Simulation summary

| compound | symmetry | method | result |
|---|---|---|---|
| triclinic Fe10CoNi | P-1, triclinic | SevenNet-0 (machine-learned potential) | arithmetic mean of the Voigt and Reuss shear moduli 47.87 GPa; Hill-averaged Young's modulus 128.1 GPa; highest phonon frequency at q = 0 for the cell used in the calculation 278.4 1/cm; mixing enthalpy with respect to C2/m Fe5Co and C2/m Fe5Ni -0.834 meV/atom; νH 0.338; isotropic aggregate VP 4.925 km s⁻¹ |
| hexagonal MoRuGe | P-6m2, hexagonal | MACE-MPA-0 (machine-learned potential) | arithmetic mean of the Voigt and Reuss shear moduli 62.84 GPa; Hill-averaged Young's modulus 176.4 GPa; single-crystal elastic constant C11 441.6 GPa; single-crystal elastic constant C12 350.4 GPa; single-crystal elastic constant C13 171.5 GPa; single-crystal elastic constant C33 481.1 GPa |